Computed values

When the reaction HfCp(NMe2)3 → C11H22HfN3* + H* (by C-H scission; HfCp(NMe2)3 = (cyclopentadienyl)tris(dimethylamido)hafnium) at a full inhibitor layer of aniline (bound by aniline → C6H6N* + ½ H2; 2.7 per nm²), less one molecule per cell, on clean W(110) (1.48 nm² cell) is calculated with r2SCAN+rVV10 (remark: an unconfirmed saddle), the Bader net atomic charge of the reacting W at the saddle point is 0.26 e, the Bader net atomic charge of the reacting C at the saddle point is -0.55 e and the Bader net atomic charge of the reacting H at the saddle point is -0.19 e.